Q: What does optB88-vdW//rev-vdW-DF2 give for the reaction MoO2(C2H5)Br* → MoO2(C2H4)Br* + H* on Mo(110) (remark: the same calculation in rev-vdW-DF2 missed its lab check)?
A: The barrier height from the adsorbed reactant to the transition state is 0.71 eV.

Q: What does optB88-vdW//rev-vdW-DF2 give for Me-amd ligand loss from AlH(Me-amd)* to give AlH* and Me-amd* on the (0001) surface of ruthenium (Me-amd: N,N'-dimethylacetamidinate) (remark: the same calculation in rev-vdW-DF2 missed its lab check)?
A: The barrier height from the adsorbed reactant to the transition state is 0.66 eV.

Q: What does rev-vdW-DF2 give for Al(CH₃)₂F* → Al(CH₃)₂* + F* on Rh(211) (remark: this method missed its lab check; the barrier may be far too high, as the path may not begin at the reactant's lowest pose)?
A: The barrier height from the adsorbed reactant to the transition state is 1.32 eV and the transition-state level on the energy profile, with the gas-phase reactant as zero is -1.02 eV.

Q: What does rev-vdW-DF2 give for the reaction CH3C* → CH3* + C* on Ir(111) (remark: this method missed its lab check)?
A: The barrier height from the adsorbed reactant to the transition state is 1.80 eV.